According to LDA, Ni2GeSi in P2_1 has a density of states within about 0.2 eV of the Fermi level of 0.351 states/eV per atom. According to AM05, the omega-Zr(0001) surface (5.2 Å thick) has a density of states within about 0.2 eV of the Fermi level of 1.665 states/eV per atom. According to PBE, a (001) film of NbH (about 8 Å thick, with bromine in place of the outermost hydrogen) has a density of states within about 0.2 eV of the Fermi level of 1.099 states/eV per atom. At the PBEsol level, orthorhombic NiGe in Pnma shows a density of states within about 0.2 eV of the Fermi level of 0.303 states/eV per atom.